DFT results

rev-vdW-DF2//r2SCAN+rVV10 gives the reaction N-H* + N-Hf(NH2)3* → (N)2Hf(NH2)2* + NH3 (condensation; following N-H* + HfCl4 → N-HfCl3* + HCl and then N-HfCl3* + NH3 → N-HfCl2(NH2)* + HCl and then N-HfCl2(NH2)* + NH3 → N-HfCl(NH2)2* + HCl and then N-HfCl(NH2)2* + NH3 → N-Hf(NH2)3* + HCl; the grafted Hf is bonded to one N and two NH2 of the surface) on beta-Si3N4 (0001) surface, 6.0 NH2/nm² + 6.0 NH/nm² (1.50 nm² surface cell) (remark: not checked against measurements) a net reaction energy to the desorbed, separated products of -0.08 eV, a reaction energy to the separated products at the best site found of -0.12 eV, a reaction energy to the adsorbed products, before desorption of -0.41 eV and a desorption energy E_des (gaseous product) of 0.33 eV.
PBE0-D3(BJ)/SMD//B3LYP-D4 gives Si-O acid hydrolysis of Si(OH)F2-OH by H3O⁺(aq) (3 additional explicit H₂O, etchant at 1 mol L⁻¹, associative reaction path) (remark: this method missed its lab check; in ωB97M-V/SMD it lies below a neighboring minimum, so is no barrier from that side; probably too high, as the hydronium must stay beside the bond) a G(TS2) − G(separated reactants) for H transfer at 25 °C of 52.4 kJ/mol and a Gibbs free energy change at 25 °C from the isolated reactants to the third transition state (transfer of hydrogen) of 52.8 kJ/mol.
ωB97M-V//ωB97X-D3(BJ) predicts that gaseous RhF4 (name: rhodium tetrafluoride) (remark: a ground state's spin is unsure) has an energy change of the cation on relaxation from the neutral geometry of -0.75 eV.
r2SCAN on r2SCAN+rVV10 geometries predicts that intact adsorbed imidazole on clean (100) surface of TiN (at a coverage of 0.86/nm²) has a post-adsorption work function φ of 1.50 eV.
B2GP-PLYP-D3(BJ)//ωB97X-D3(BJ) gives electron ionization of gaseous SnCl3(OH) with neutral loss of SnCl3 to leave OH⁺ and 2 free electrons (remark: not checked against measurements) an Eth (thermochemical, 0 K) of 16.50 eV.
r2SCAN on r2SCAN+rVV10 geometries gives Zr in place of Ti at the 180° domain wall on (110) in tetragonal PbTiO3 (with a and b clamped to SrTiO3, charge 0, defect at (0.5, 0.5, 0.5) of the non-polar parent's cell, one defect per 91 Å² of wall) (remark: not checked against measurements) an E_bind (defect–wall, positive when attractive) of 0.091 eV and an absolute domain-to-domain energy difference of the defect of 0.000 eV.
RPBE on rescaled r2SCAN geometries gives a free-standing 0.78 nm thick (110) film of cubic Mo3Si (space group Pm-3n) (9-atomic-layer slab with two Si-terminated surfaces) a N(EF) of 0.611 states/(eV atom).
r2SCAN with HSE06 band edges gives C on O's site in B-Nb2O5 (space group C2/c) (on the 8f site with 2 Nb neighbours at a mean 1.94 Å) (remark: a lower state may be missing; a further charge may be stable) a lowest stable charge state of -2 e.
rev-vdW-DF2//r2SCAN+rVV10 gives WF6 adsorbed on amorphous HfO2 with 6.7 F per nm² (coverage 0.84 per nm², intact) (remark: not checked against measurements; one small patch, and a learned potential made the glass; the surface is metastable, as it has a lower form; a bond of the surface opens) an adsorbate binding energy Eb (more negative = stronger binding) of -1.00 eV.
LAK predicts that rhombohedral AuNi3Si6 (space group R-3m) (r2SCAN-optimized geometry) has a G/A (ballistic) across (0001) of 0.223 ×10¹⁵ S/m², a G/A (ballistic) across (10-10) of 0.512 ×10¹⁵ S/m², a G/A (ballistic) across (11-20) of 0.488 ×10¹⁵ S/m² and a G/A (ballistic) across (10-11) of 0.509 ×10¹⁵ S/m².
RPBE-D3//r2SCAN+rVV10 predicts that CF2 on the AlN(0001) surface with 3/4 ML NH2 and 1/4 ML NH3 on the top Al atoms (coverage 1.00 per nm², reacted: CHF2 (with H from the surface, on N)) (remark: not checked against measurements; the slab has an unscreened polarization field; other products may be lower) has an adsorption energy with surface reaction, referenced to the gas-phase molecule (exothermic negative) of -2.55 eV.
DD-RSH-CAM gives interstitial Ni in wurtzite ZnO (space group P63mc) (remark: this charge state isn't settled) a nearest-neighbor Ni-O distance (charge state +4) of 2.04 Å and a nearest-neighbor Ni-O distance (charge state +2) of 2.03 Å.
RPBE//rev-vdW-DF2 predicts that dissociation of adsorbed Si2H6 into 2 adsorbed SiH3 on Mo(110) at a Br precoverage of 3.6 nm⁻² (surface cell area 1.12 nm²) (remark: not checked against measurements; it may split as it lands; an adsorbed state may be short-lived) has a reaction energy relative to isolated adsorbed species, without coadsorbate interactions of -1.94 eV.
ωB97M-V/C-PCM//B3LYP-D4 gives hydrolytic Si–N scission by the acid H3O⁺(aq) in a Si(NH2)2F-NHSiH3 cluster representing silicon nitride (1 further explicit water, etchant at 1 mol/L, associative path) (remark: this method missed its lab check; the change with temperature is unreliable; probably overstates the barrier, as another protonated group would leave first; with so few waters the separated reactants lie too high, so the etchant seems too reactive; ωB97M-V's Si-N barriers are far below those from measured etch rates) a log10 of the pseudo-first-order Eyring rate constant per bond in s⁻¹ at 80 °C and 1 mol/L etchant of 1.5 and a log10 of the pseudo-first-order Eyring rate constant per bond in s⁻¹ at 160 °C and 1 mol/L etchant of 3.4.
r2SCAN gives manganese on a lattice site (Mn_Ge) in Ge (overall spin moment 3 μB when the defect charge is 0, 4 μB when it is -1) (remark: may be a broken-symmetry spin state; depends on the cell's size; the carrier changes its orbital on the way; such barriers missed their lab check, and real ones can be far lower) an Eb (Marcus), electron capture, q = 0 of 0.46 eV and a Marcus barrier for hole capture in charge state -1 of 0.19 eV.
r2SCAN gives an O atom (bonded to 1 In and 2 Ga; 3.18 Å from the defect) at interstitial H (charge +1; as a hydroxyl; nearest metals Zn at 2.3 Å, Ga at 2.5 Å, In at 2.6 Å, Zn at 2.8 Å and In at 2.9 Å) in low-density non-crystalline InGaZnO4 (mass density 5.53 g/cm³) (remark: such values missed their lab check; a learned potential made the glass) an electric quadrupole coupling constant C_Q of the O-17 nucleus of 5.69 MHz and an asymmetry ηQ of the quadrupole coupling tensor of 0.44.
scalar-relativistic r2SCAN predicts that an isolated neutral Sr–Sr atom pair (lowest-energy state found, with respect to the isolated atoms) (remark: not checked against measurements) has an interatomic potential energy U(r) at r = 2.2 Å of 4.450 eV, an interatomic potential energy U(r) at r = 2.4 Å of 2.763 eV, an interatomic potential energy U(r) at r = 2.6 Å of 1.837 eV, an interatomic potential energy U(r) at r = 2.8 Å of 1.308 eV, an interatomic potential energy U(r) at r = 3 Å of 0.921 eV and an interatomic potential energy U(r) at r = 3.25 Å of 0.496 eV.
harmonic transition-state theory on optB88-vdW//rev-vdW-DF2 gives SiCl(CH3)2* dissociation into SiClCH3* and CH3* on W(110) (remark: the same calculation in rev-vdW-DF2 missed its lab check on barriers; further bonds break past the saddle) a decadic logarithm of the forward rate coefficient in s⁻¹ at 200 °C of 7.0, a decadic logarithm of the forward rate coefficient in s⁻¹ at 300 °C of 8.0, a decadic logarithm of the forward rate coefficient in s⁻¹ at 400 °C of 8.8 and a base-10 logarithm of the per-site reverse rate constant in s⁻¹ at 300 °C and unit coverages of 7.8.
r2SCAN+rVV10 predicts that one H2 molecule in porous carbon-doped oxide (SiCOH) with a methyl-to-silicon ratio of 2:3 (Si27C18O45H54 supercell) (bottleneck of one cell, centre to nearest atom in the undisturbed glass: 1.94 Å, closest contact: H–H 2.32 Å, transition state) (remark: the glass is a bond-switching model; one of the path's saddles is unconfirmed, so the barrier may be too low) has a total Bader charge of the molecule of 0.00 e, a separation of the bonded atoms in the molecule of 0.744 Å, a maximum displacement magnitude among the glass matrix atoms of 0.52 Å and a distortion energy of the glass matrix of 0.03 eV.
B2GP-PLYP-D3(BJ)//ωB97X-D3(BJ) predicts that the gas-phase dissociative electron attachment e⁻ + (SiMe2OMe)2O → CH3Si(O)(CH3)OCH3 + SiMe2(OMe)⁻ (parent molecule: 1,3-dimethoxytetramethyldisiloxane) (remark: not checked against measurements) has an Eth (thermochemical, 0 K) of 5.24 eV.
r2SCAN-D4//ωB97X-D3(BJ) predicts that the gas-phase ion-pair formation e⁻ + MoO2Me → MoO2⁻ + CH3⁺ + e⁻ (remark: not checked against measurements) has an Eth (thermochemical, 0 K) of 11.09 eV.
r2SCAN gives Si impurity at the Σ7 (321)[-111] symmetric tilt grain boundary of face-centered cubic Ir (substitutional at an Ir site 2.0 Å from the GB plane, one solute per 0.83 nm²) (remark: this method missed its lab check) a solute segregation energy, referenced to a substitutional site in bulk Ir (negative values favour segregation) of -0.12 eV.
r2SCAN-D4//ωB97X-D3(BJ) gives the gas-phase dissociation In(dmae) → In + dmae (dmae: 2-dimethylaminoethoxo) (remark: not checked against measurements) a bond dissociation energy D_0 of 3.54 eV.
HSE06 on r2SCAN geometries gives an O atom (bonded to 1 In and 3 Zn; 3.87 Å from the defect) at interstitial H (charge -1; as a hydroxyl; nearest metals Zn at 2.5 Å, Zn at 2.6 Å, In at 2.6 Å, In at 2.6 Å and In at 2.8 Å) in amorphous In-Zn oxide (In:Zn = 2:1) (remark: such values missed their lab check; a learned potential made the glass; it may ionize in a larger cell; metals trap two of the electrons, and in HSE06 such forms are almost never as stable as charge +1; includes a lasting rearrangement of the glass) an electric quadrupole coupling constant C_Q of the O-17 nucleus of -3.24 MHz.
r2SCAN+rVV10 gives tetragonal (P42/nmc) Hf0.5Zr0.5O2 with Al on 6.25% of the cation sites and compensating vacancies on 1.56% of the O sites (clamped to the polar phase's (111) plane at +1% biaxial strain, in its own lowest orientation, one quasi-random Hf15Zr15Al2O63 cell) (remark: this method missed its lab check; the tetragonal cell is distorted, and is tetragonal only on average) a direction-averaged clamped-strain static permittivity of 41.4, a static permittivity normal to the film at fixed strain, with its fourfold axis at about 55° to the film's normal of 41.9, an ε_min^S (static, smallest principal value) of 18.6, a middle principal static relative permittivity at fixed strain of 49.6 and a highest principal component of the static clamped-strain permittivity of 56.0.
PBEsol ΔSCF on r2SCAN+rVV10 geometries predicts that an O atom (in C5H7O; bonded to C, and to Ta of the surface) of reacted acetylacetone (enol) (split into C5H7O (on Ta) and OH (on Ta)) on distorted form of the adsorbate-free c-TaN(100) surface (at a coverage of 0.65/nm²) (remark: its lab check passed, but had no case like this; the thin slab distorts; the surface is metastable, as it has a lower form; the slab is probably too thin, so it may be 0.4 eV off; other products may be lower) has an O 1s core-level binding energy relative to EF (calibrated against one experimental peak) of 531.65 eV.
r2SCAN gives polar orthorhombic ZrO2 whose cation sites are 6.25% La and 6.25% Ga, with 3.12% of the O sites vacant to compensate (σ = 0, single SQS configuration, Zr28La2Ga2O62) (remark: not checked against measurements; the polar phase is strongly distorted) a mean optical dielectric constant of 4.88.
PBEsol on r2SCAN geometries gives slip by 1/3[-1100] on (0001) in SiC (space group P63mc) (4H polytype, in the glide set, with 10×10²⁰ free electrons per cm³) (remark: not checked against measurements) a γus (normal relaxation only) of 2941 mJ/m² and a γ-surface energy at the full slip vector, atoms relaxed only perpendicular to the slip plane of -32.2 mJ/m².
DD-RSH-CAM gives nickel on a lattice site (Ni_C) in cubic C (space group Fd-3m) (remark: this method missed its lab check on levels) a ZPL energy for electron capture by the 0 charge state of 3.35 eV, a reorganization energy for electron capture by the q = 0 defect of 0.17 eV, an average vibrational quantum for electron capture by a centre of charge 0 of 113 meV, a S (Huang–Rhys, lower bound) for e⁻ capture at q = 0 of 1.5, a configuration-coordinate crossing-point barrier for electron capture by the 0 charge state of 14.89 eV and a PL band maximum ħω_max for radiative capture of a CBM electron in charge state 0 of 3.18 eV.
DD-PBE0 predicts that hydrogen interstitial (H_i) in a-In-Ga-Zn-O with In:Ga:Zn = 1:3:2 (168-atom cell, configuration 5) (remark: a learned potential made the glass; the activation energy is too high, to judge by measurements; the highest saddle's energy is only estimated) has a migration energy for long-range transport measured from the global-minimum site, charge state +1 of 1.50 eV.
r2SCAN gives a defect pair of an aluminum-on-zirconium substitution and a carbon-on-oxygen substitution (Al_Zr–C_O) in monoclinic HfO4Zr (space group Pc) (ordered alloy, ground-state structure in each charge state) (remark: the supercell may bias an open shell's anisotropy; not checked against measurements) a lowest principal elastic dipole moment at charge 0 (positive sign: defect expands the lattice) of -0.6 eV, an intermediate principal elastic dipole component, charge 0 (sign convention: positive = expansive) of 4.6 eV and a largest principal value of the elastic dipole tensor in charge state 0 (positive for lattice expansion) of 11.9 eV.
r2SCAN predicts that the antipolar Pbca phase of HfO2 with 6.25% Ti substitution on the cation sublattice (coherent with the (001) plane of the polar phase at -3% biaxial strain, in its own most stable orientation, one SQS supercell (Hf30Ti2O64)) (remark: not checked against measurements) has a ΔE relative to the polar Pca2_1 film of -83.9 meV per formula unit.